Computed values

According to HSE06 hybrid DFT, cubic HfPdCuIn (space group F-43m, cubic) (biaxially strained by +4.5% in the (110) plane) (remark: without LO-TO splitting) has a highest optical phonon frequency at Γ of 168 cm⁻¹.

At the r2SCAN meta-GGA level, rhombohedral PdAu2Zn2 (space group R-3m, rhombohedral) (biaxially strained by -1% in the (0001) plane) (remark: without LO-TO splitting) shows a highest optical phonon frequency at Γ of 189 cm⁻¹.

At the AM05 level, tetragonal Au2AgZn (space group P4/mmm, tetragonal) (external pressure of 12 GPa) (remark: without LO-TO splitting) shows a highest optical phonon frequency at Γ of 214 cm⁻¹.

According to rVV10, trigonal WMo3SSe7 (space group P3m1, trigonal) (external pressure of 4.5 GPa) (remark: without LO-TO splitting) has a highest optical phonon frequency at Γ of 421 cm⁻¹.

According to DFT (PBEsol), rhombohedral Sc3C2 (space group R-3c, rhombohedral) (remark: without LO-TO splitting) has a highest optical phonon frequency at Γ of 533 cm⁻¹.

At the HSE06 hybrid DFT level, hcp cobalt (+2% [1-100] uniaxial strain, lateral dimensions fixed) (remark: doubtful: it relaxed to a cell whose proportions differ from the given one's by over 8%; without LO-TO splitting) shows a highest optical phonon frequency at Γ of 271 cm⁻¹.

According to r2SCAN meta-GGA, hexagonal MnCuGa (space group P63/mmc, hexagonal) (biaxially strained by +1.6% in the (11-20) plane) (remark: without LO-TO splitting) has a highest optical phonon frequency at Γ of 260 cm⁻¹.

At the DFT (PBEsol) level, orthorhombic InB4P4Sb (space group Imm2, orthorhombic) (remark: without LO-TO splitting) shows a highest optical phonon frequency at Γ of 708 cm⁻¹.

At the PET-OMat-S+D3(BJ) (machine-learned potential) level, rhombohedral lithium hafnium chloride (Li2HfCl6) (space group R-3, rhombohedral) (uniaxial strain ε = -2% along [11-20]) (remark: without LO-TO splitting) shows a highest optical phonon frequency at Γ of 337 cm⁻¹.

At the PET-OMAD-S (machine-learned potential) level, MgLi2SnTe4 (space group I-4) (at 1 GPa) (remark: without LO-TO splitting) shows a highest optical phonon frequency at Γ of 355 cm⁻¹.

At the PET-OMat-S+D3(BJ) (machine-learned potential) level, CaMg2NSb (space group P4/mmm) (remark: without LO-TO splitting) shows a highest optical phonon frequency at Γ of 429 cm⁻¹.

According to r2SCAN meta-GGA, rhombohedral K2PbSe2O8 (space group R-3m, rhombohedral) (remark: without LO-TO splitting) has a highest optical phonon frequency at Γ of 898 cm⁻¹.